Computed values

When rhombohedral Lu2InSbO6 [R3] is calculated with PBE+D3(BJ) (remark: doubtful: it includes the strain energy of another functional's geometry), the E_f is -2.4 eV/atom.